DFT results

Crystal; Symmetry; System; Functional; Enthalpy of formation [eV atom⁻¹]; measured
lanthanum uranium telluride (LaUTe2); #123; -; r2SCAN meta-GGA; -1.4; -
BaIn2As2; P63/mmc; -; r²SCAN+rVV10; -0.8; -
lithium titanium chloride (Li2TiCl6); #162; -; r²SCAN+rVV10; -2.0; -
scandium zirconium telluride (ScZr2Te6); #162; -; DFT (PBE); -0.9; -
GeNO2Sc; #194; -; HSE06 hybrid DFT; -2.1; -
Li2O6PoSn; #34; -; r²SCAN+rVV10; -1.6; -
RhCu7; Fm-3m; -; r2SCAN meta-GGA; 0.0; -
barium bismuth tantalum oxide (Ba2BiTaO6); #148; -; r2SCAN meta-GGA; -2.8; -
Br13HPb6; #12; -; r²SCAN+rVV10; -0.8; -
Rh3Si2Te4; #14; -; r2SCAN meta-GGA; -0.5; -
Zr-Ga compound ZrGa2; #74; -; r2SCAN meta-GGA; -0.6; -
potassium molybdenum oxide (K2MoO4); #70; -; DFT (PBEsol); -2.1; K2MoO4 (C2/m): formation enthalpy -1497.9 kJ/mol
lanthanum cobalt gallium germanide (LaCoGaGe2); #107; -; r2SCAN meta-GGA; -0.6; -
magnesium gold sulfide (MgAu2S2); #92; -; r2SCAN meta-GGA; -0.7; -
B2C2La; #127; -; r²SCAN+rVV10; -0.5; -
GaAlPS; R3m; -; r²SCAN+rVV10; -0.8; -
Cl2Pb2Se; #164; -; r²SCAN+rVV10; -1.1; -
Al4HeMo4Ti8; #139; no spin; r2SCAN meta-GGA; -0.1; -
Cu2GeMgO4; #15; -; r2SCAN meta-GGA; -1.7; -
strontium manganese zirconium oxide (Sr2MnZrO6); #225; -; r²SCAN+U; -3.1; -
cerium lutetium nitride (CeLu3N4); #221; -; DFT (PBE); -1.6; -
AlBC38N2Si38; #6; -; r2SCAN meta-GGA; -0.3; -
BiFS; #87; -; r2SCAN meta-GGA; -1.3; -
CdGa2S4; I-42m; -; r²SCAN+rVV10; -0.8; -
Cl2HgO2Pb2; #12; -; optB86b-vdW; -1.1; -
sodium yttrium chloride (Na3YCl6); #148; -; r²SCAN+rVV10; -2.4; -
K2O9Si4; #147; -; r2SCAN meta-GGA; -2.8; K2O9Si4 (triclinic, P-1): formation enthalpy -4315.8 kJ/mol, or -2.982 eV/atom (298 K)
KYO2; R-3m; -; r2SCAN meta-GGA; -3.0; -
La-Rh-Tl compound La4Rh7Tl6; #229; -; r2SCAN meta-GGA; -0.4; -
potassium lithium niobium oxide (KLi4Nb5O10); #187; -; r2SCAN meta-GGA; -2.5; -
Cs3Gd(PO4)2; P21; -; r2SCAN meta-GGA; -2.8; -
yttrium titanium tin oxide (Y2TiSnO7); #74; -; r2SCAN meta-GGA; -3.2; -